## aluminum nitride, Pd_Al defect, charge -2, spin 1/2, about Cs symmetry, nucleus: Al with 4 N at 1.89 Å, 5.04 Å from the atom with the most spin
PBEsol on HSE06 geometries results
quadrupole coupling eQVzz/h of ²⁷Al: 0.14 MHz
net spin on the atom (in its Voronoi cell): 0.005 electrons

## O interstitial near the o-HfO2(100)/a-SiO2 interface, distance to interface 1 = 4.8 Å, in a-SiO2, CN(Si) = 2 at q = 0, CN(Si) = 2 at q = -2
DFT (r2SCAN) results
remark: one site in one model; shallow levels aren't counted; the defect moves or rebonds away from this site; its depth differs with its charge
stable charge with the Fermi level at the VBM of orthorhombic HfO2: 0.00 e
stable charge with the Fermi level at the CBM of orthorhombic HfO2: -2 e

## H/Si(001)-(2×1) surface, reaction Ga(CH3)3(g) + H* → Ga(CH3)2* + CH4(g) (exchange with a surface group; the two bonds swap partners) at a surface Ge atom next to Ge, in-plane supercell area of 2.36 nm²
HSE06-D3(BJ)//r2SCAN+rVV10 results
remark: not checked against measurements
adsorption energy before reaction (negative if bound): -0.54 eV
reaction energy (from the separated reactants to the separated products): -1.26 eV
reaction energy (from the separated reactants to the adsorbed products, before desorption): -1.45 eV
desorption energy of the gaseous product: 0.19 eV

## GaSb:Zn (F-43m, [Zn] = 1.1×10²¹ cm⁻³, 6.25% of the Ga sublattice), regular array of uncharged dopant atoms, r2SCAN+rVV10-optimized cell of the undoped host, spin-orbit effects omitted
HSE06 on r2SCAN geometries results
remark: not checked against measurements
Fermi level below the valence band edge: 0.378 eV
Fermi level below the conduction band edge: 1.211 eV